{"compound": "low-density amorphous InGaZnO4 (5.53 g/cm³)", "system": "O atom (bonded to 1 Ga and 2 Zn; to 1 In, 1 Ga and 2 Zn without the defect; 2.74 Å from the defect) at an O vacancy (charge 0; the missing O was bonded to 1 Ga and 2 Zn; nearest metals Ga at 1.4 Å, Zn at 1.8 Å, Ga at 2.9 Å, Zn at 3.1 Å and Ga at 3.8 Å)", "method": "HSE06 on r2SCAN geometries", "remark": "such values missed their lab check; a learned potential made the glass", "¹⁷O quadrupolar coupling constant C_Q [MHz]": 5.29}